Compound	Symmetry	System	Method	⁶⁷Zn quadrupolar coupling constant CQ [MHz]	Local spin population from Voronoi analysis [electrons]
wurtzite ZnO	P63mc	Cu on Zn's site next to F on O's site, charge +1, spin 1/2, about Cs symmetry, nucleus: Zn with 4 O at 1.96 to 1.97 Å, 3.32 Å from the atom with the most spin, mean of 2 alike	PBEsol on HSE06 geometries	3.29	0.003